Calculated properties

When tetragonal Pb3ZrTi2O9 (lead zirconium titanium oxide) in P4mm is calculated with r2SCAN (remark: doubtful: it includes the strain energy of another functional's geometry), the formation enthalpy is -2.64 eV atom⁻¹.
We ran PBEsol on CaCd2PSb in P3m1 and found that its formation enthalpy is -0.48 eV atom⁻¹.
We ran LDA on tetragonal intermetallic NbNiCo2 in P4/mmm (remark: doubtful: it includes the strain energy of another functional's geometry) and found that its formation enthalpy is -0.26 eV atom⁻¹.
When rhombohedral ordered In0.5Ga0.5P0.25Sb0.75 in R3m is calculated with r2SCAN, the formation enthalpy is -0.19 eV atom⁻¹.
We ran PBE+D3(BJ) on monoclinic Mo3ReS5Se3 in Cm and found that its formation enthalpy is -0.74 eV atom⁻¹.
We ran LDA on orthorhombic ordered Ge0.5Si0.5O2 in Imm2 (remark: doubtful: it includes the strain energy of another functional's geometry) and found that its formation enthalpy is -2.52 eV atom⁻¹.
We ran r2SCAN+rVV10 on HfPtSe4 in C2/m and found that its formation enthalpy is -0.91 eV atom⁻¹.
In experiments on LiCl (Fm-3m), the formation enthalpy is -408.7 kJ/mol, or -2.1179 eV/atom (298.15 K). When tetragonal LiCl (lithium chloride) in I4/mmm is calculated with PET-OMAD-S (machine-learned potential) (remark: doubtful: it includes the strain energy of another functional's geometry), the formation enthalpy is -1.82 eV atom⁻¹.
We ran PBEsol on tetragonal ordered Sn0.2Si0.3Ge0.5 in I-4m2 and found that its formation enthalpy is 0.07 eV atom⁻¹.
We ran rSCAN on hexagonal intermetallic TaHf5 in P-62m (remark: doubtful: it includes the strain energy of another functional's geometry) and found that its formation enthalpy is 0.09 eV atom⁻¹.
We ran PBE on orthorhombic CoPdGeSi in Pmn21 and found that its formation enthalpy is -0.31 eV atom⁻¹.
When Ga2Pb in Fd-3m is calculated with PBE, the formation enthalpy is 0.03 eV atom⁻¹.
We ran r2SCAN on tetragonal ordered Sc0.25Ga0.25Al0.5N in P4/mmm and found that its formation enthalpy is -1.24 eV atom⁻¹.
We ran revTPSS on TlSe-type TlInS2 in I4/mcm (remark: doubtful: it includes the strain energy of another functional's geometry) and found that its formation enthalpy is -0.52 eV atom⁻¹.
When rhombohedral MnTi2SnO6 (manganese titanium tin oxide) in R3 is calculated with PBEsol, the formation enthalpy is -2.29 eV atom⁻¹.
When tetragonal ordered Li2TiSi0.5Ge0.5O5 in P-4m2 is calculated with PBEsol, the formation enthalpy is -2.62 eV atom⁻¹.
We ran PBE on tetragonal HfSnS4 (hafnium tin sulfide) in P-4m2 and found that its formation enthalpy is -0.89 eV atom⁻¹.
When trigonal PbSi7C8 in P3m1 is calculated with LDA, the formation enthalpy is 0.07 eV atom⁻¹.
We ran SevenNet-l3i5 (machine-learned potential) on Cs2RhCl3I3 in R3m and found that its formation enthalpy is -1.11 eV atom⁻¹.
When Sn4Ge9C3 in P3m1 is calculated with PBEsol, the formation enthalpy is 0.49 eV atom⁻¹.
We ran r2SCAN on orthorhombic ordered CsNbI1.5Br1.5 in Amm2 (remark: doubtful: it includes the strain energy of another functional's geometry) and found that its formation enthalpy is -1.26 eV atom⁻¹.
When WMo3S8 in Pm is calculated with r2SCAN+D3(BJ), the formation enthalpy is -0.85 eV atom⁻¹.
We ran PET-MAD-S 1.6 (machine-learned potential) on monoclinic ordered TiVSi1.5Ge0.5 in Pm and found that its formation enthalpy is -0.54 eV atom⁻¹.
When Cr4MoCAs4 in P3m1 is calculated with PBE, the formation enthalpy is 0.02 eV atom⁻¹.
When ZrCr6AlSn5 in P-6m2 is calculated with PBE, the formation enthalpy is 0.05 eV atom⁻¹.
We ran PET-MAD-S 1.6 (machine-learned potential) on orthorhombic InB3N4 in Imm2 (remark: doubtful: it includes the strain energy of another functional's geometry) and found that its formation enthalpy is -0.18 eV atom⁻¹.
When 1T-HfSe2 in P-3m1 is calculated with revTPSS (remark: doubtful: it includes the strain energy of another functional's geometry), the formation enthalpy is -1.38 eV atom⁻¹.
In the lab, AgCl (Fm-3m) shows a formation enthalpy of -127 kJ/mol (298.15 K). When hexagonal AgCl (silver chloride) in P63/mmc is calculated with r2SCAN, the formation enthalpy is -0.61 eV atom⁻¹.
When orthorhombic intermetallic NdCoAl4 in Pmma is calculated with PBE, the formation enthalpy is -0.51 eV atom⁻¹.
When Pd5PtGeSi2 in Amm2 is calculated with PBE, the formation enthalpy is -0.61 eV atom⁻¹.
When cubic ScFeTe3 (scandium iron telluride) in Pm-3m is calculated with LDA (remark: doubtful), the formation enthalpy is 0.10 eV atom⁻¹.
When monoclinic ordered PbGe0.5Si0.5 in C2/m is calculated with PBE, the formation enthalpy is 0.26 eV atom⁻¹.